Calculated properties

B3LYP-D4/C-PCM with no outer waters predicts that aqueous [Fe(C3H4N2)(H2O)5]³⁺ (octahedral, sextet, ligand bound by 1 ring N, protonated at ring N; ligand, in any protonation state: pyrazole) has an oxygen–hydrogen bond length for the most positive hydrogen of 0.974 Å, a zero-point vibrational energy (ZPVE) of 517.6 kJ mol⁻¹ and a ligancy of Fe of 6. B3LYP-D4/C-PCM with no outer waters predicts that the aqueous [Hf(C<sub>6</sub>H<sub>4</sub>O<sub>2</sub>)(OH)<sub>4</sub>]²⁻ ion (octahedral, singlet, ligand bound by 2 phenolic O; ligand, in any protonation state: catecholate) has an oxygen–hydrogen bond length for the most positive hydrogen of 0.967 Å, a zero-point vibrational energy (ZPVE) of 351.4 kJ mol⁻¹ and a ligancy of Hf of 6.